Calculated properties

| crystal | symmetry | case | theory | remark | result |
|---|---|---|---|---|---|
| gaseous Hf(NMe2)4 | - | name: tetrakis(dimethylamido)hafnium (TDMAH) | PBE0-D3(BJ)//ωB97X-D3(BJ) | not checked against measurements | vertical ionization energy 7.06 eV; adiabatic ionization energy 6.75 eV |
| α-WB | - | r2SCAN-relaxed structure | HSE06 | - | ballistic conductance per area (across the (001) plane) 0.545 ×10¹⁵ S/m²; ballistic conductance per area (across the (100) plane) 0.771 ×10¹⁵ S/m²; ballistic conductance per area (across the (110) plane) 0.747 ×10¹⁵ S/m²; ballistic conductance per area (across the (101) plane) 0.766 ×10¹⁵ S/m²; ballistic conductance per area (across the (111) plane) 0.745 ×10¹⁵ S/m² |
| polar Pca2₁ HfO2 containing Al on 6.25% of cation sites together with compensating O-site vacancies on 1.56% of O sites | - | (001) layer biaxially strained by +2%, one Hf30Al2O63 quasirandom cell, no configurational averaging | r²SCAN+rVV10 | - | mean Bader charge of Al 2.59 e; mean Bader charge of Hf 2.73 e; mean Bader charge of O -1.38 e |
| the aqueous cleavage of the Si-N bond of SiF3-N(SiH3)2 (a cluster model of silicon nitride) by HCl | - | 3 further explicit waters, etchant at 1 mol/L, its parts already together, associative path | ωB97M-V/SMD//B3LYP-D4 | this method missed its lab check; the change with temperature is unreliable; ωB97M-V's Si-N barriers are far below those from measured etch rates | Gibbs energy barrier at 80 °C (largest rise from the reactants or any minimum reached first) 64.6 kJ/mol; log10 of the Eyring rate per bond in s⁻¹ (80 °C, 1 mol/L of preassociated etchant) 3.3 |
| N_O in amorphous In-Ga-Zn-O (In:Ga:Zn = 1:3:2) | - | charge q = 0, N bound to two Ga atoms at 1.90 and 1.91 Å and one Zn atom at 1.98 Å | r²SCAN | a learned potential made the glass | Bader charge of that N -1.16 e |
| gas-phase reaction RuO3 → RuO2 + O | - | - | rev-vdW-DF2//PBE0-D3(BJ) | not checked against measurements | reaction enthalpy at 298 K 520.1 kJ/mol |
| lone Mo adatom on the Ga-alloyed Cu(111) surface, with Ga in 25% of top-layer sites | - | - | r²SCAN+rVV10 | the added element's arrangement is assumed | distance to the nearest Cu atom (at its lowest site) 2.54 Å; height above the clean surface's outermost atom (at its lowest site) 1.91 Å; Bader charge (at its lowest site) 0.41 e; magnitude of its Hirshfeld spin moment (at its lowest site) 4.10 μB |
| the gas-phase dissociation SeH(SH) → SeH + SH | - | - | B2GP-PLYP-D3(BJ)//ωB97X-D3(BJ) | not checked against measurements | bond dissociation energy at 0 K 2.27 eV |
| dication [Ce(C5H7O2)(H2O)7]²⁺ in water | - | tricapped trigonal prismatic, doublet, ligand bound by 2 carbonyl O; ligand, in any protonation state: acetylacetonate | B3LYP-D4/C-PCM with no outer waters | - | O-H bond length of the most positive H 0.970 Å; zero-point energy 724.3 kJ/mol; coordination number of Ce 9 |
| Au(111) (clean surface) | - | ordered monolayer of the thiol C6HF5S (R-SH → RS* + ½ H2, R = pentafluorophenyl), Γ = 2.75 molecules nm⁻², 1/cell | rev-vdW-DF2 | this kind of calculation missed its lab check; without the metal adatoms that real thiolates bind; such tilts were far too large; without the herringbone reconstruction | tilt of the tails from the surface normal 47 degrees |
| non-crystalline HfO2 with 6.7 surface OH per nm² | - | reaction O-H* + MoO2Cl2 → O-MoO2Cl* + HCl (first ligand exchange), in-plane supercell area 1.19 nm² | transition-state theory on HSE06-D3(BJ)//r²SCAN+rVV10 | r2SCAN+rVV10 missed its lab check on barriers; one patch of a glass that a learned potential made; the products lie above the transition state; the saddle may be that of another motion | log10 of the rate constant of crossing the barrier in s⁻¹ (from the adsorbed state, 100 °C) 5.1; log10 of the rate constant of crossing the barrier in s⁻¹ (from the adsorbed state, 200 °C) 7.3; log10 of the rate constant of crossing the barrier in s⁻¹ (from the adsorbed state, 300 °C) 8.7; log10 of the rate constant of crossing the barrier in s⁻¹ (from the adsorbed state, 400 °C) 9.6 |
| B2 NiAl | Pm-3m | Au on Ni's site | PBEsol | not checked against measurements | change in formation energy at a hydrostatic volume change of -1.5% 142 meV; change in formation energy at a hydrostatic volume change of +1.5% -136 meV; change in formation energy at -2% biaxial strain in the (001) plane 132 meV; change in formation energy at +2% biaxial strain in the (001) plane -126 meV; change in formation energy at -1% strain under uniaxial stress along [100] 19 meV; change in formation energy at +1% strain under uniaxial stress along [100] -20 meV |
| NiSi(010) (clean surface, Pnma indexing, b = shortest axis) | - | surface Ni atom (bonded to 4 Si, and to N of the adsorbate; level with the adsorbate-free surface's top heavy atom) beside adsorbed atomic N, at a coverage of 0.89/nm² | r²SCAN on r²SCAN+rVV10 geometries | the thin slab distorts; the surface is metastable, as it has a lower form | Bader charge of Ni (ground state) -0.27 e; Bader charge of Ni (with the core hole, counting its charge) 0.08 e |
| rhombohedral InGaZnO4 (R3m) with Sc substituting for 25% of the In (3.1×10²¹ dopants per cm³) | - | Ga/Zn layer-ordered crystal, periodic neutral dopants, pristine r2SCAN cell, no SOC | r²SCAN | not checked against measurements | band velocity relative to the undoped band's (corrected for the array's band folding, conduction band, at the level that one electron per dopant would reach) 0.95; spectral weight kept by the unfolded band (conduction band, at the level that one electron per dopant would reach) 93 %; share of the band on Sc (conduction band, at the level that one electron per dopant would reach) 2.9 %; share of the band on the replaced atom before doping (conduction band, at the level that one electron per dopant would reach) 6.0 % |
| a-In–Ga–Zn–O with cation ratio In:Ga:Zn = 2:1:1 | - | O atom (bonded to 1 In, 1 Ga and 1 Zn; 1.64 Å from the defect) at interstitial H (charge +1; as a hydroxyl; nearest metals Ga at 2.4 Å, In at 2.5 Å, Zn at 2.6 Å, In at 2.6 Å and Zn at 3.0 Å) | r²SCAN | not checked against measurements; a learned potential made the glass; without the cell's charged background, about 0.2 eV higher per unit of positive charge; with the core hole its sign may differ | initial-state O 1s binding-energy shift (relative to its element's mean in the defect-free film) 0.16 eV; initial-state O 1s binding-energy shift (relative to the same atom without the defect) 0.27 eV |
| Tl_Pd in a-Pd78Cu6Si16 | - | average over sites | r²SCAN | not checked against measurements; a learned potential made the glass | substitution energy (against bulk Tl and bulk Pd) 0.58 eV |
| wurtzite GaN | P63mc | interstitial Al, charge +3, no free-carrier scattering, 1e20 defects/cm³ | r²SCAN + T-matrix and Boltzmann transport | this method missed its lab check on dopants that give free carriers; the defect's scattering is probably a little low | mean phonon-defect scattering rate from the force-constant change alone (1 THz) 0.28 ns⁻¹; mean phonon-defect scattering rate from the force-constant change alone (1.5 THz) 1.7 ns⁻¹; mean phonon-defect scattering rate from the force-constant change alone (2 THz) 7.1 ns⁻¹; mean phonon-defect scattering rate from the force-constant change alone (3 THz) 88 ns⁻¹; mean phonon-defect scattering rate from the force-constant change alone (4 THz) 160 ns⁻¹; mean phonon-defect scattering rate from the force-constant change alone (6 THz) 140 ns⁻¹ |
| dissociative electron attachment to gas-phase CHFClI yielding I⁻ and CHFCl | - | - | B2GP-PLYP-D3(BJ)//ωB97X-D3(BJ) | not checked against measurements | thermochemical threshold energy at 0 K -0.91 eV |
| AlN (wurtzite), Li content 12.5% and Si content 25% of cation sites | - | no applied stress, one SQS realization with cell contents Al30Si12Li6N48 | r²SCAN | the same calculation in r2SCAN+rVV10 missed its lab check | electromechanical coupling kt² 6.2 % |
| polar orthorhombic (Pca21) ZrO2 with N on 3.12% of the anion sites and F on 3.12% of the anion sites | - | unstrained Zr32O60N2F2 supercell | r²SCAN+rVV10 | not checked against measurements | mean optical permittivity 5.09 |
| antipolar orthorhombic (Pbca) HfO2 with Ca on 3.12% of the cation sites and compensating vacancies on 1.56% of the O sites | - | clamped to the polar phase's (001) plane at 0% biaxial strain, in its own lowest orientation, one quasi-random Hf31CaO63 cell | r²SCAN | not checked against measurements | energy relative to the polar Pca21 film -13.2 meV per formula unit |
| In-Zn-O in the amorphous phase (In:Zn at. ratio 1:1) | - | Zn atom (bonded to 4 O; 3.89 Å from the defect) at an O vacancy holding two H (charge 0; as two H on metals; the missing O was bonded to 2 In and 1 Zn; nearest metals Zn at 1.9 Å, In at 2.0 Å, In at 2.1 Å, In at 3.1 Å and In at 3.4 Å) | LAK on r²SCAN geometries | such values missed their lab check; a learned potential made the glass; includes a lasting rearrangement of the glass | quadrupole coupling C_Q of ⁶⁷Zn 23.6 MHz |
| amorphous TiO2 with 4.1 OH per nm² | - | reaction O-[C6H11]* + MoCl5 → O-MoCl4* + [C6H11]Cl at a full inhibitor layer of 3-hexyne (bound by hexyne + H* → C6H11*; 2.7 per nm²), less one molecule per cell,, 1.46 nm² cell, gas at 10 Pa | transition-state theory on HSE06-D3(BJ)//r²SCAN+rVV10 | not checked against measurements; an unconfirmed saddle; one patch of a glass that a learned potential made; the separated products may be too high; with estimated vibrations | log10 of the net rate per site in s⁻¹, ignoring competing reactions (250 °C) -3.7; log10 of the net rate per site in s⁻¹, ignoring competing reactions (400 °C) -2.5; log10 of the net rate per site in s⁻¹, ignoring competing reactions (550 °C) -2.3 |
| interfacial C at coincident Ru(0001)/TaN(0001) (WC type, Ta-terminated) | - | area per solute 1.01 nm², supercell with 16:13 surface cells, rotation angle 13.9°, in-plane strains in TaN of 2.2% and 2.2% | r²SCAN | this method missed its lab check; an idealized interface, with no sites tried inside the TaN; the host has moments that may be an artifact; the conductor would break within itself first | Rice-Wang change in the work of separation per solute atom (negative if embrittling) (solute on the TaN fracture surface) -0.15 eV; change in the work of separation per area (solute on the TaN fracture surface) -0.02 J/m² |
| HCOOH(ads) → CHOH(ads) + O(ads) on Ru(0001) at a CO precoverage of 5.9 nm⁻² | - | slab cell with a surface area of 1.02 nm² | harmonic transition-state theory on rev-vdW-DF2 | this method missed its lab check on clean surfaces' barriers; any barrier to entering the layer is left out | log10 of the reaction probability per collision from the gas (300 °C, if the layer doesn't block it) -4.1 |
| metal–insulator–metal stack (P42/nmc ZrO2 (100) film, CoSi2 (001) electrodes with Si termination, short-circuited) | - | 8 cation planes thick, clamped to the polar phase's lattice, pseudocubic indices, fourfold axis in the plane along the polar phase's long axis, fluorite-type CoSi2 strained to fit the film, abrupt single-domain model, planes counted from an interface, mean of both sides | r²SCAN+rVV10 | not checked against measurements; the film's middle turned polar | mean cation Bader charge in cation plane 1 2.45 e; mean cation Bader charge in cation plane 2 2.68 e; mean cation Bader charge in cation plane 3 2.68 e; mean cation Bader charge in cation plane 4 2.68 e |
| stack of HfO2 (monoclinic, (010) orientation) between TiN(001) electrodes with its oxygen content raised by 3.7 atoms/nm² | - | Ti atom (bonded to 5 N at 2.06 to 2.13 Å; 2.2 Å from the defect's centre; 2.1 Å into the electrode from the electrode's outer plane) at an N vacancy (4.2 Å into the electrode from the electrode's outer plane) in a stack | LAK ΔSCF on r²SCAN geometries | atoms' shifts narrowly missed their lab check; one small model of the interface | core-level Ti 2p binding-energy shift (relative to the same atom without the defect) -0.31 eV |
| Si0.5Ge0.5(100)-(2×1) slab with every dimer atom bonded to a single F | - | etch step F2(g) → F (on a further Ge and a further Ge) + F (on its neighbour Si), with the surface's Ge-Ge parted (the first reaction of F2 near the Ge-Si back bond of (*Si)2GeF2; once the site has reacted with 1 F2), bonded neighbors of one Ge in the initial state: F (1.72 Å), F (1.77 Å), Si (2.39 Å), Si (2.40 Å), lateral cell area 1.22 nm² | r²SCAN+rVV10 | one random arrangement of the alloy | zero-point correction to the adsorption energy before reaction 0.03 eV; zero-point correction to the reaction energy (from the separated reactants to the product) 0.04 eV |
| monoclinic (P21/c) ZrO2 with Sc on 12.5% of the cation sites and Nb on 12.5% of the cation sites | - | stress-free, one quasi-random Zr24Sc4Nb4O64 cell | r²SCAN+rVV10 | not checked against measurements | Hill bulk modulus 163 GPa; Hill shear modulus 90 GPa |
| gaseous CuF(NH2)⁻ | - | singlet, anion of: amidofluorocopper | ωB97X-D3(BJ) | - | zero-point energy 0.692 eV; lowest harmonic wavenumber 164 cm-1; highest harmonic wavenumber 3544 cm-1 |
| amorphous InGaZnO4 of low density (5.24 g/cm³) | - | O atom (bonded to 2 In and 2 Zn; 3.44 Å from the defect) at an O vacancy (charge +2; the missing O was bonded to 2 In and 1 Zn; nearest metals In at 2.0 Å, In at 2.1 Å, Zn at 2.3 Å, Ga at 3.1 Å and Zn at 3.2 Å) | r²SCAN | not checked against measurements; a learned potential made the glass; includes a lasting rearrangement of the glass; without the cell's charged background, about 0.2 eV higher per unit of positive charge; with the core hole its sign may differ | initial-state O 1s binding-energy shift (relative to its element's mean in the defect-free film) 0.05 eV; initial-state O 1s binding-energy shift (relative to the same atom without the defect) 0.15 eV |
| C54-TiSi2 | - | defect pair of germanium on the titanium site and a titanium vacancy (Ge_Ti–V_Ti), in the lowest-energy configuration along its migration path | PBEsol | a rival form or path lies close; not checked against measurements | lowest principal value of the elastic dipole (positive if it expands the crystal) -7.9 eV; middle principal value of the elastic dipole (positive if it expands the crystal) 1.7 eV; highest principal value of the elastic dipole (positive if it expands the crystal) 6.4 eV |